First-principles data

Crystal; Case; Method; d_min(La–S), q = +1 [Å]; La off-site displacement, q = +1 [Å]
galena (lead monosulfide); La(Pb); DD-RSH-CAM; 2.89; 0.01